First-principles data

r²SCAN+rVV10 predicts that ZrCp(NMe2)3 adsorbed on hydroxylated wurtzite ZnO(0001), with 5.6 bridging OH per nm² (coverage 0.92 per nm², intact) (remark: partly dissociated, with a bond stretched by over 18%; the slab has an unscreened polarization field; a bond of the surface opens) has an E_def,surf of 2.10 eV, a deformation energy of the adsorbate of 2.78 eV, an E_int between the deformed adsorbate and surface of -7.22 eV and a nonlocal dispersion contribution to the adsorption energy of -0.92 eV. r²SCAN+rVV10 gives CpZr(NMe₂)₃ on bare Al(111) (coverage 0.91 per nm², intact) (remark: partly dissociated, with a bond stretched by over 18%) an E_def,surf of 0.66 eV, a deformation energy of the adsorbate of 3.49 eV, an E_int between the deformed adsorbate and surface of -5.28 eV and a nonlocal dispersion contribution to the adsorption energy of -0.90 eV. r²SCAN+rVV10 gives GaMe3 adsorbed on zinc-blende ZnS(110), with one H2S for each top Zn, a third of them split into SH and H (coverage 0.82 per nm², intact) an E_def,surf of 0.07 eV, a deformation energy of the adsorbate of 0.17 eV, an E_int between the deformed adsorbate and surface of -1.01 eV and a nonlocal dispersion contribution to the adsorption energy of -0.31 eV. r²SCAN+rVV10 gives GaMe3 adsorbed on bare monoclinic ZrO2(001) (coverage 0.93 per nm², intact) (remark: the surface is metastable, as it has a lower form) an E_def,surf of 0.53 eV, a deformation energy of the adsorbate of 0.84 eV, an E_int between the deformed adsorbate and surface of -2.98 eV and a nonlocal dispersion contribution to the adsorption energy of -0.46 eV. r²SCAN+rVV10 predicts that Hf(MeCp)2Me(OMe) adsorbed on amorphous SiO2 with 4.1 Si-CH3 per nm² (coverage 0.69 per nm², intact) (remark: one small patch, and a learned potential made the glass) has an E_def,surf of 0.01 eV and a nonlocal dispersion contribution to the adsorption energy of -0.60 eV. r²SCAN+rVV10 predicts that adsorbed HCOOH on the clean p(2×2)-reconstructed Si₀.₅Ge₀.₅(100) surface with buckled dimers (coverage 0.82 per nm², intact) (remark: one random arrangement of the alloy) has an E_def,surf of 0.25 eV, a deformation energy of the adsorbate of 0.37 eV, an E_int between the deformed adsorbate and surface of -1.87 eV, a nonlocal dispersion contribution to the adsorption energy of -0.16 eV, an adsorption ΔZPE of 0.00 eV and a maximum harmonic frequency of the adsorbate of 3123 cm⁻¹. r²SCAN+rVV10 predicts that WF₆ adsorbed on bare Ge(111), with adatoms and rest atoms (2×2) (coverage 0.60 per nm², intact) has an E_def,surf of 0.26 eV, a deformation energy of the adsorbate of 1.26 eV, an E_int between the deformed adsorbate and surface of -2.16 eV and a nonlocal dispersion contribution to the adsorption energy of -0.33 eV. r²SCAN+rVV10 predicts that MoF6 adsorbed on fluorinated bixbyite In2O3(111), with 3.4 bridging F per nm² (coverage 0.56 per nm², intact) (remark: at best metastable, as a reacted form is lower in r2SCAN+rVV10; a bond of the surface opens) has an E_def,surf of 1.64 eV, a deformation energy of the adsorbate of 3.16 eV, an E_int between the deformed adsorbate and surface of -6.57 eV and a nonlocal dispersion contribution to the adsorption energy of -0.44 eV.